First-principles data

trigonal Ag2GaInO4 (space group #164) was studied in evGW0, where its theoretical bandgap energy equals 2.07 eV.

monoclinic AgCsTe2 (space group #12) was studied in DFT-HSE06, where its theoretical bandgap energy equals 0.88 eV.

cubic Cu2InLa (space group #225) was studied in DFT-r2SCAN, where its theoretical bandgap energy equals 0.00 eV.

tetragonal In2MgTe4 (space group #82) was studied in r²SCANh, where its theoretical bandgap energy equals 2.22 eV.

orthorhombic GdRhTe (space group #62) was studied in DFT-HSE06, where its theoretical bandgap energy equals 0.00 eV.

Within HSE06+D3, rhombohedral Cd4HgSe5 (space group #160) is found to have a theoretical bandgap energy of 1.02 eV.

Within DFT-HSE06, trigonal Ge4O9Pb (space group #150) is found to have a theoretical bandgap energy of 5.11 eV.

Within DFT-HSE06, inverse spinel Fe2NiO4 (space group #74) is found to have a theoretical bandgap energy of 2.59 eV.

Within DFT-r2SCAN, orthorhombic Dy4IrNi3 (space group #25) (remark: 4f levels left out) is found to have a theoretical bandgap energy of 0.00 eV.

Within G0W0 with spin-orbit coupling, GaTiTaO6 (space group P42nm) is found to have a theoretical bandgap energy of 3.75 eV.

monoclinic InNbO4 (space group #12) was studied in DFT-HSE06, where its theoretical bandgap energy equals 5.06 eV.

orthorhombic Ac2MnO5 (space group #62) was studied in DFT-HSE06, where its theoretical bandgap energy equals 3.93 eV.